{"compound": "tetragonal Ba2YFe3O8", "space_group": "P4/mmm, #123", "system": "at T = 600 K", "method": "r2SCAN+U", "lattice thermal conductivity [W/(m K)]": 2.5, "isotopically pure lattice thermal conductivity [W/(m K)]": 2.5, "lattice thermal conductivity in 100 nm grains [W/(m K)]": 2.1, "lattice thermal diffusivity [mm²/s]": 0.83, "isochoric heat capacity [MJ/(m³ K)]": 3.01, "heat capacity weighted anharmonic linewidth percent of frequency": 7.1}
{"compound": "VO(PO4)", "space_group": "P4/n", "system": "at 300 K", "method": "r2SCAN+rVV10", "lattice thermal conductivity [W/(m K)]": 10, "isotopically pure lattice thermal conductivity [W/(m K)]": 10, "lattice thermal conductivity in 100 nm grains [W/(m K)]": 7.9, "lattice thermal diffusivity [mm²/s]": 4.3, "isochoric heat capacity [MJ/(m³ K)]": 2.34, "heat capacity weighted anharmonic linewidth percent of frequency": 1.4}
{"compound": "palmierite-type Ba3(PO4)2", "system": "at T = 300 K", "method": "r²SCAN", "lattice thermal conductivity [W/(m K)]": 1.9, "isotopically pure lattice thermal conductivity [W/(m K)]": 1.9, "lattice thermal conductivity in 100 nm grains [W/(m K)]": 1.5, "lattice thermal diffusivity [mm²/s]": 0.96, "isochoric heat capacity [MJ/(m³ K)]": 2.01, "heat capacity weighted anharmonic linewidth percent of frequency": 2.8}
{"compound": "orthorhombic Pr2TiO5", "space_group": "Pnma, #62", "system": "at T = 600 K", "method": "r²SCAN", "lattice thermal conductivity (a) [W/(m K)]": 2.1, "lattice thermal conductivity (b) [W/(m K)]": 3.9, "lattice thermal conductivity (c) [W/(m K)]": 1.9}
{"compound": "FeSi-type RuGe", "system": "at T = 300 K", "method": "r²SCAN", "lattice thermal conductivity [W/(m K)]": 9.0, "isotopically pure lattice thermal conductivity [W/(m K)]": 9.3, "lattice thermal conductivity in 100 nm grains [W/(m K)]": 5.9, "lattice thermal diffusivity [mm²/s]": 3.3, "isochoric heat capacity [MJ/(m³ K)]": 2.68, "heat capacity weighted anharmonic linewidth percent of frequency": 0.71}
{"compound": "tetragonal SnF4", "space_group": "I4/mmm, #139", "system": "at T = 300 K", "method": "r2SCAN+rVV10", "lattice thermal conductivity (a) [W/(m K)]": 8.0, "lattice thermal conductivity (b) [W/(m K)]": 8.0, "lattice thermal conductivity (c) [W/(m K)]": 2.1}
{"compound": "In2Te2Se", "space_group": "Cc", "system": "at 300 K", "method": "r2SCAN+rVV10", "lattice thermal conductivity [W/(m K)]": 1.8, "isotopically pure lattice thermal conductivity [W/(m K)]": 1.8, "lattice thermal conductivity in 100 nm grains [W/(m K)]": 1.2, "lattice thermal diffusivity [mm²/s]": 1.5, "isochoric heat capacity [MJ/(m³ K)]": 1.18, "heat capacity weighted anharmonic linewidth percent of frequency": 1.9}
{"compound": "rhombohedral AlRhF6", "space_group": "R-3, #148", "system": "at T = 600 K", "method": "r²SCAN", "lattice thermal conductivity [W/(m K)]": 9.0, "isotopically pure lattice thermal conductivity [W/(m K)]": 9.0, "lattice thermal conductivity in 100 nm grains [W/(m K)]": 6.9, "lattice thermal diffusivity [mm²/s]": 2.6, "isochoric heat capacity [MJ/(m³ K)]": 3.47, "heat capacity weighted anharmonic linewidth percent of frequency": 2.8}